Calculated properties

a-InGaZnO4 (cooling rate 3 K/ps), O atom (bonded to 2 In and 1 Zn; 2.73 Å from the defect) at an O vacancy holding one H (charge -1; as H on metal; the missing O was bonded to 2 In and 1 Ga; nearest metals Ga at 1.5 Å, In at 1.8 Å, In at 2.3 Å, Zn at 3.1 Å and Zn at 3.2 Å) by HSE06 on r²SCAN geometries (remark: such values missed their lab check; a learned potential made the glass; it may ionize in a larger cell; metals trap two of the electrons, and in HSE06 such forms are almost never as stable as charge +1) => NQCC C_Q for ¹⁷O 5.41 MHz